Simulation summary

TS-1 of the aqueous oxidation of the Si–Ge bond of SiH2(GeH3)–GeH3 (cluster representing SiGe) by H2O2, 2 further explicit waters, etchant at 1 mol/L, multistep oxidation; at this point: Si-O forms and 2 H transfers
functional: ωB97M-V/SMD//B3LYP-D4
Si(central)–Ge(leaving) Wiberg index: 0.75
partial charge on the central Si from IAO population analysis: 0.57 e
q_IAO(leaving Ge): 0.01 e
WBI(Si–O, forming): 0.36

the first intermediate in the aqueous cleavage of the Si-Ge bond of SiH2(GeH3)-GeH3 (a cluster model of SiGe) by HF, 6 further explicit waters, etchant at 1 mol/L, associative path; at this point: adduct
functional: ωB97M-V/SMD//B3LYP-D4
Si(central)–Ge(leaving) Wiberg index: 0.81
partial charge on the central Si from IAO population analysis: 0.55 e
q_IAO(leaving Ge): 0.04 e
Si-F Wiberg bond order (new bond): 0.26